compound & case & functional & remark & C_Q(¹⁷O) [MHz] \\
\hline
amorphous InGaZnO4 (cooled at 3 K/ps) & O atom (bonded to 1 Ga and 3 Zn; 2.79 Å from the defect) at an O vacancy holding one H (charge +1; as H on metal; the missing O was bonded to 2 Ga and 1 Zn; nearest metals Ga at 1.8 Å, Ga at 2.0 Å, Zn at 2.7 Å, Zn at 2.9 Å and Zn at 3.2 Å) & HSE06 on r2SCAN geometries & such values missed their lab check; a learned potential made the glass & 2.64 \\